DFT results

According to HSE06, Co at the Ti position in tetragonal strontium titanate (charge 0, spin 1/2, about C1 symmetry, nucleus: O with 1 Co at 1.83 Å, 1 Ti at 2.13 Å and 4 Sr at 2.63 to 2.79 Å, 1.83 Å from the atom with the most spin) (remark: some of the distortion may be the host's own) has a smallest-magnitude principal value of the ¹⁷O hyperfine tensor of -0.28 MHz, a principal component of A(¹⁷O) with the second-largest magnitude of 18.2 MHz, an oxygen-17 hyperfine interaction tensor eigenvalue farthest from zero of -35.8 MHz and a core correction A_1c to the ¹⁷O Fermi-contact hyperfine coupling of 3.50 MHz.

At the RPBE//r2SCAN+rVV10 level, the reaction O-H* + Ga(iPr)3 → O-Ga(iPr)2* + C3H8 (first ligand exchange) on hydroxylated beta-Ga₂O₃ (010) surface with 5.8 terminal and 5.8 bridging OH groups per square nanometre (1.37 nm² cell) (remark: not checked against measurements) shows an adsorption energy before reaction, E(adsorbed) − E(separated) of 0.52 eV, a ΔE_rxn from the separated reactants to the separated products of -0.74 eV, an overall reaction energy at the best site found, separated reactants to separated products of -1.29 eV, a pre-desorption reaction energy, from separated reactants to adsorbed products of -0.51 eV and a desorption energy of the gaseous product of -0.23 eV.

According to HSE06 (partly with r2SCAN force constants) + T-matrix, Ni at the Al position in 2H-aluminum nitride (charge -1, 2 unpaired electrons) (remark: not checked against measurements; the defect's scattering is probably a little low; a charged defect's resonance can depend on the cell's size; leaves out scattering by the defect's spin or reorientation; from a small supercell, whose images affect the defect strongly; the force constants are rough) has a lowest phonon resonance frequency (sharp or broad resonance) in the scattering phase shifts of 3.4 THz.

At the transition-state theory on ωB97M-V//r2SCAN+rVV10 level, the reaction C2H5* + H* → C2H6(g) (recombinative desorption) at two bonded surface atoms (In-C2H5 and P-H) on otherwise clean InP(111)A (2×2) (1.80 nm² cell) (remark: r2SCAN+rVV10 missed its lab check on barriers; a higher saddle may lie on the way) shows a decadic logarithm of the kinetic constant for passing over the barrier, k in s⁻¹, at 400 °C of -0.7, a decadic logarithm of the kinetic constant for passing over the barrier, k in s⁻¹, at 550 °C of 1.8 and a decadic logarithm of the kinetic constant for passing over the barrier, k in s⁻¹, at 700 °C of 3.6.